Simulation summary

MgRh2Cu in P4/mmm by r2SCAN => EFG Vzz (Mg) -0.24 ×10²¹ V/m², asymmetry parameter of the electric field gradient at Mg 0.00, abs(CQ) for Mg 1.18 MHz, maximum magnesium nuclear quadrupole resonance (NQR) frequency 0.353 MHz, EFG Vzz (Rh) 1.63 ×10²¹ V/m², asymmetry parameter of the electric field gradient at Rh 0.88
Ba3AgGa2 in Cmmm by r2SCAN => EFG Vzz (Ag) -2.18 ×10²¹ V/m², asymmetry parameter of the electric field gradient at Ag 0.85, EFG Vzz (Ga) -1.32 ×10²¹ V/m², asymmetry parameter of the electric field gradient at Ga 0.48, abs(CQ) for Ga 5.46 MHz, maximum gallium nuclear quadrupole resonance (NQR) frequency 2.83 MHz